DFT results

* Cs2AgAuCl4F2 (Fmmm): r²SCAN formation energy -1.53 eV per atom
* Hf2Zr5TaN8 (P1), O substituting for N (site 8 of 8), 1 in 16: HSE06 substitution energy -1.64 eV